Within ωB97X-D3(BJ), the gas-phase oxidative addition Rh(C2H4)Cp + H2S → RhH(C2H4)Cp(SH) is found to have a Hirshfeld charge on the Rh in the product of 0.35 e.